{"formula": "TiCaO₃", "sg": "P4mm, No. 99", "measured": "TiCaO3 (Pnma): electronic permittivity = 6 (from n squared); TiCaO3 (perovskite, Pnma): refractive index = 2.34 (at 589 nm), size of the birefringence = 0.017 (at 589 nm)", "xc": "PBEsol", "lowest ω_opt(Γ) (< 0 if imaginary) [cm^-1]": 135.0, "one-third of the trace of the high-frequency dielectric tensor": 5.541, "orientationally averaged refractive index in the long-wavelength limit": 2.354, "n_e − n_o": -0.129}
{"formula": "In₄Ag₆AuCo", "sg": "Cm, No. 8", "xc": "PET-OMat-S (machine-learned potential)", "lowest ω_opt(Γ) (< 0 if imaginary) [cm^-1]": 35.31}
{"formula": "ZrHf₂Ba₃O₉", "sg": "P-3m1, No. 164", "xc": "MACE-MPA-0 (machine-learned potential)", "lowest ω_opt(Γ) (< 0 if imaginary) [cm^-1]": 84.72}
{"formula": "2H-AlP", "case": "+2% uniaxial strain along [1-100]", "xc": "GFN1-xTB (tight binding)", "lowest ω_opt(Γ) (< 0 if imaginary) [cm^-1]": 93.27}
{"formula": "SnPbSSe", "sg": "Pmm2, No. 25", "case": "-2.25% biaxial strain in the (001) plane, other dimensions held", "xc": "PET-OMat-S (machine-learned potential)", "lowest ω_opt(Γ) (< 0 if imaginary) [cm^-1]": 42.10}
{"formula": "NbKSe₂", "sg": "P6₃/mmc, No. 194", "xc": "PBE", "lowest ω_opt(Γ) (< 0 if imaginary) [cm^-1]": 37.15}
{"formula": "CrAgSSe", "sg": "R3m, No. 160", "xc": "PET-OMat-S (machine-learned potential)", "lowest ω_opt(Γ) (< 0 if imaginary) [cm^-1]": 35.54}
{"formula": "GaTlCo₄Re₂", "sg": "R-3m, No. 166", "xc": "PET-OMat-S (machine-learned potential)", "remark": "not the ground state", "lowest ω_opt(Γ) (< 0 if imaginary) [cm^-1]": 83.84}
{"formula": "SnTiSe", "sg": "P3m1, No. 156", "xc": "PBE", "lowest ω_opt(Γ) (< 0 if imaginary) [cm^-1]": 70.18}
{"formula": "TaZrSi₄", "sg": "Amm2, No. 38", "xc": "SevenNet-0 (machine-learned potential)", "lowest ω_opt(Γ) (< 0 if imaginary) [cm^-1]": 89.90}
{"formula": "In₂ZnSiO₆", "sg": "P4/mmm, No. 123", "xc": "PBEsol", "lowest ω_opt(Γ) (< 0 if imaginary) [cm^-1]": -276.9}
{"formula": "MgAg2", "sg": "Cmcm", "case": "at 12 GPa", "xc": "WC", "remark": "doubtful: it relaxed to a cell whose proportions differ from the given one's by over 8%", "lowest ω_opt(Γ) (< 0 if imaginary) [cm^-1]": 25.48}